* cubic In2Zn5Ba3O11 (space group F-43m): r²SCAN ∂Eg/∂p 25.8 meV/GPa, calculated hydrostatic deformation potential of the gap (dE_g/dlnV) -2.91 eV, calculated dE_g^dir/d ln V -2.91 eV, B 113 GPa
* hexagonal tantalum disilicide: r²SCAN free-carrier plasma energy without interband screening 3.65 eV, minimum unscreened plasma energy over polarizations 3.34 eV, lowest plasmon energy 21.19 eV, solar absorptance of an opaque sample 50 %, light transmittance τv of a 10 nm layer 19 %, bandwidth of hyperbolic dispersion 0.00 eV [lab value: plasma energy 3.45 eV (optical)]
* rhombohedral KScC2O6 (space group R-3): r²SCAN shifted to the HSE06 gap energy at which direct absorption first reaches 1 per micrometre 6.22 eV, calculated absorption edge offset above Eg 0.42 eV, energy at which direct absorption first reaches 10 per micrometre 6.72 eV, direct contribution to the absorption coefficient at 589 nm 0.00 per μm, η_max of an ideal 0.5 μm thick solar cell (direct transitions only) 0.0 %
* hexagonal ordered BaTe0.5S0.5 (space group P63/mmc): r²SCAN+rVV10 EFG tensor eigenvalue Vzz for S -0.66 ×10²¹ V/m², S quadrupolar asymmetry parameter ηQ 0.00, magnitude of the S quadrupole coupling constant 1.10 MHz, frequency of the uppermost S NQR line 0.552 MHz
* Ca3Ni6Sn5 (space group Immm): r²SCAN optical dielectric constant (real part, 633 nm) -2.8, imaginary part of the dielectric constant at a wavelength of 633 nm 13
* tetragonal ordered Hf0.5Ti0.5SiO4 (space group I-4m2): r²SCAN binding energy per atom relative to free atoms (SOC included) 6.79 eV atom⁻¹
* monoclinic C10H8CoN2S2 (space group C2/c): r²SCAN+rVV10 intralayer electron effective mass 40 m_e, conduction-band density-of-states effective mass 16 m_e, effective density of states in the conduction band at 300 K 1.6e+21 per cm³, separation between the lowest conduction band and the next one of the same spin 0.00 eV, valence-band hole effective mass 11 m_e, in-plane hole mass 8.0 m_e
* Rb3VCl6 (space group C2/c): r²SCAN+U+rVV10 heat of formation -2.01 eV atom⁻¹
* NiTa2O6 (space group Pbcn): r²SCAN+U conduction-band density-of-states effective mass 2.9 m_e, effective density of states in the conduction band at 300 K 1.3e+20 per cm³, separation between the lowest conduction band and the next one of the same spin 0.00 eV, E_CBM(opposite spin) − E_CBM 0.44 eV, valence-band hole effective mass 3.9 m_e, valence-band density-of-states effective mass 7.4 m_e
* orthorhombic AuLaSr (space group Cmcm): r²SCAN volume-normalized absorption cross section of a small nanosphere in water (400–700 nm) 33 μm²/μm³, volume-normalized absorption cross section of a small nanosphere in water (700–1350 nm) 5.3 μm²/μm³
* cubic Ga4Pt13Y6 (space group Im-3m): r²SCAN shear modulus μ 59.0 GPa, E 158 GPa, Poisson ratio 0.33, mass density 13 g/cm3, B 158 GPa, elastic anisotropy (universal index) 0.52
* Zr4GaSn (space group P4/mcc): r²SCAN stiffness matrix element C11 170 GPa, stiffness matrix element C12 73.2 GPa, stiffness matrix element C13 73.8 GPa, stiffness matrix element C33 214 GPa, stiffness matrix element C44 88.7 GPa, stiffness matrix element C66 61.0 GPa
* orthorhombic AlIn2N3 (space group Cmc21): HSE calculated band gap 2.06 eV
* rhombohedral AlNi16Y2 (space group R3m): r²SCAN average net Bader charge per Y atom 1.76 e, average net Bader charge per Ni atom -0.34 e, average net Bader charge per Al atom 1.90 e
* orthorhombic RhRu6Ta5 (space group Immm): r²SCAN Ta–Ru nearest-neighbor distance 2.60 Å, Ta–Rh nearest-neighbor distance 2.77 Å
* tetragonal ZnBa5I4 (space group I4/m): HSE calculated band gap 0.00 eV
* monoclinic Ti2In2MnS6 (space group C2/m): r²SCAN site-projected magnetic moment of Mn 4.20 Bohr magnetons, site-projected magnetic moment of Ti 0.15 Bohr magnetons
* monoclinic Ti7Br16 (space group P21/c): HSE calculated band gap 1.05 eV
* tetragonal InHg2AgS4 (space group I-42m): GW (G₀W₀@HSE06) quasi-particle pole strength at the valence band top 0.76, renormalisation factor Z at the conduction-band minimum 0.79
* tetragonal Ga2TeS4 (space group I4/m): r²SCAN+rVV10 mean Ga Bader volume 12.0 Å3, mean Te Bader volume 30.7 Å3, mean S Bader volume 26.6 Å3
* tetragonal Ir4RhCr3 (space group I4/mmm): r²SCAN total DOS at the Fermi energy calculated with SOC 0.73 per eV per atom, binding energy per atom relative to free atoms (SOC included) 5.40 eV atom⁻¹
* trigonal IrNpSrO6 (space group P-31c): r²SCAN+U distance to the convex hull 110 meV/atom, mass density 7.53 g/cm3
* hexagonal In3CuPt2Sc3 (space group P-62m): r²SCAN electronic density of states at the Fermi level N(EF) 0.38 per eV per atom
* hexagonal ordered Ta2Ga0.5Al0.5B (space group P-6m2): r²SCAN free-carrier plasma energy without interband screening 3.81 eV, minimum unscreened plasma energy over polarizations 3.36 eV, lowest plasmon energy 20.64 eV, solar absorptance of an opaque sample 49 %, light transmittance τv of a 10 nm layer 28 %, bandwidth of hyperbolic dispersion 0.00 eV